Calculated properties

1. AlB2N2P (I-4m2), under biaxial strain of -2.4% in the (001) plane: PBEsol strain component in the direction normal to (001) 1.623 %
2. cubic zinc sulfide, under biaxial strain of +2.4% in the (001) plane: PBEsol (remark: doubtful) strain component in the direction normal to (001) -3.010 %